DFT results

monoclinic Y2ScAlN4 [C2/m]
functional: DFT (r2SCAN)
bulk modulus B: 189 GPa

Nb5Pb [Cmmm]
functional: PET-MAD-S 1.6 (machine-learned potential)
bulk modulus B: 139 GPa

rhombohedral KTlCl2 [R-3m]
functional: DFT-PBEsol
bulk modulus B: 21 GPa

MnFeSi2 [Fm-3m]
functional: DFT-PBEsol
bulk modulus B: 256 GPa

tetragonal HgMnSeTe [P-4m2]
functional: PET-OMat-S (machine-learned potential)
remark: not the ground state
bulk modulus B: 40 GPa

rhombohedral SnSi5 [R32]
functional: PET-OMat-S (machine-learned potential)
bulk modulus B: 74 GPa

orthorhombic IrPtCuAl3 [Cmmm]
functional: PET-OMat-S (machine-learned potential)
bulk modulus B: 167 GPa

orthorhombic NiAu4Cu3 [Pmmm]
functional: DFT-PBEsol
bulk modulus B: 177 GPa

MgTi2C [R3m]
functional: DFT-PBEsol
bulk modulus B: 101 GPa

trigonal Ta3TiC2Pb2 [P3m1]
functional: DFT (r2SCAN)
bulk modulus B: 150 GPa

LiVC2O6 [R-3]
functional: PET-OMat-S (machine-learned potential)
bulk modulus B: 71 GPa

CoNi4 [I4/mmm]
functional: SevenNet-l3i5 (machine-learned potential)
bulk modulus B: 220 GPa

cubic VAu [Pm-3m]
functional: DFT (r2SCAN)
bulk modulus B: 148 GPa

tetragonal Ag2InGaS4 [I-42m]
functional: MACE-MPA-0 (machine-learned potential)
bulk modulus B: 55 GPa

CaNa2Se2 [P-3m1]
functional: PET-OMAD-S (machine-learned potential)
bulk modulus B: 34 GPa

rhombohedral HgZnSeTe [R3m]
functional: Stillinger-Weber (force field)
bulk modulus B: 53 GPa